Simulation summary

Sr<sub>3</sub>YSn<sub>12</sub> [P4/mmm, no. 123] by DFT (r2SCAN) => shear modulus 26.4 GPa, Young's modulus 67.2 GPa, Poisson ratio 0.27, density 6.64 g/cm³, hydrostatic bulk modulus 48.8 GPa, universal anisotropy index 0.23
Y<sub>11</sub>Ni<sub>4</sub>In<sub>9</sub> [Cmmm, no. 65] by DFT (r2SCAN) => shear modulus 37.1 GPa, Young's modulus 94.6 GPa, Poisson ratio 0.28, density 6.57 g/cm³, hydrostatic bulk modulus 70.2 GPa, universal anisotropy index 0.35